Calculated properties

Within RPBE//rev-vdW-DF2, the reaction Si2H6* → SiH3SiH2* + H* on Si-terminated PtSi(011) (axes b < a < c) precovered with 6.3 Cl per nm² (1.58 nm² cell) (remark: the surface itself rearranges) is found to have an Ea of the reverse step, with the products adsorbed apart as the reference of 0.24 eV.
Within hybrid DFT (HSE06), the Ga(Mg)–V(Mg) pair in MgO (minimum-energy configuration at every charge state) (remark: not checked against measurements) is found to have a lowest principal elastic dipole moment at charge -1 and EF = Ev (positive sign: defect expands the lattice) of -0.5 eV, a median eigenvalue of Pij for q = -1 and EF = Ev (positive = lattice expansion) of 1.1 eV and a largest principal elastic dipole component, q = -1, Fermi level referenced to and set at the VBM (positive sign for lattice dilation) of 1.3 eV.
The band of the Al-O stretch of OH bonded to two Al and Hf (mixed with the motion of the slab's own bonds; antisymmetric Al-O stretch of OH bonded to two Al; the lower in wavenumber of 2 such; one mode per cell) at the reacting site before the step O-H* + (O)2HfCl2* → (O)3HfCl* + HCl (earlier: HfCl4 binds at O-H and loses Cl as HCl, then the grafted group loses Cl as HCl to another O-H) on hydroxylated α-Al2O3(0001), with 15.3 bridging OH per nm² (1.4 nm² cell) was studied in r2SCAN+rVV10, where its average interatomic distance in the bonds that stretch equals 1.883 Å and its Cartesian interatomic force constant along the bond equals 6.2 eV/Å².
An In atom (bonded to 5 O; 3.93 Å from the defect) at two interstitial H from a split H2 (charge 0; as one H on metal and a hydroxyl; the metals nearest to either H are In at 1.9 Å, In at 2.4 Å, Ga at 2.4 Å, In at 2.5 Å and In at 2.9 Å) in amorphous In-Ga-O with In:Ga = 3:1 was studied in LAK on r2SCAN geometries (remark: such values missed their lab check, which had only other elements; a learned potential made the glass), where its ¹¹⁵In NMR quadrupolar coupling parameter C_Q equals 295 MHz.
Within r2SCAN on HSE06 geometries, the Ga(Sn)–N(O) pair in cassiterite (SnO2) (charge -1, spin 1/2, about C2v symmetry, nucleus: Ga with 5 O at 1.98 to 2.04 Å and 1 N at 2.03 Å, part of the defect, 2.03 Å from the atom with the most spin) (remark: the isotropic part lacks core polarization; in a test radical the isotropic part was over 25% off the all-electron value) is found to have a Fermi contact term for ⁶⁹Ga of -101 MHz and a ⁶⁹Ga anisotropic hyperfine parameter b (A∥ = a + 2b) of -1.72 MHz.
An O atom (bonded to 2 In and 1 Zn; to 2 In and 2 Zn without the defect; 3.16 Å from the defect) at interstitial H (charge -1; as H on metal; nearest metals Zn at 1.7 Å, In at 1.9 Å, In at 2.8 Å, Zn at 2.8 Å and Zn at 2.9 Å) in amorphous In-Zn-O with In:Zn = 1:5 was studied in HSE06 on r2SCAN geometries (remark: such values missed their lab check; a learned potential made the glass; usually not the lowest form at this charge), where its C_Q(¹⁷O) equals 2.38 MHz.
Li on Al's site in zinc-blende AlP (F-43m) was studied in hybrid DFT (HSE06), where its shortest Li–P separation, defect charge +1 equals 2.54 Å, its Δr(Li) from the lattice site, q = +1 equals 0.09 Å, its shortest Li–P separation, defect charge 0 equals 2.40 Å, its Δr(Li) from the lattice site, q = 0 equals 0.06 Å, its shortest Li–P separation, defect charge -1 equals 2.36 Å and its Δr(Li) from the lattice site, q = -1 equals 0.04 Å.
Within G0W0@ωB97X-D3(BJ)//ωB97X-D3(BJ), gaseous AlCl(NEtMe) (name: chloro(ethylmethylamido)aluminium) (remark: not checked against measurements) is found to have a vertical ionization energy from occupied level 1 (counted from the HOMO, degenerate levels as one) of 8.2 eV, a vertical ionization energy from occupied level 2 (counted from the HOMO, degenerate levels as one) of 8.9 eV, a vertical ionization energy from occupied level 3 (counted from the HOMO, degenerate levels as one) of 11.7 eV, a vertical ionization energy from occupied level 4 (counted from the HOMO, degenerate levels as one) of 11.8 eV, a vertical ionization energy from occupied level 5 (counted from the HOMO, degenerate levels as one) of 12.1 eV and a vertical ionization energy from occupied level 6 (counted from the HOMO, degenerate levels as one) of 12.3 eV.